Computed values

* SiO2 (space group P3121), α-quartz structure, in compression along [2-1-10], other stresses relaxed: r2SCAN meta-GGA length of the most stretched Si–O bond at 20% compressive strain 1.654 Å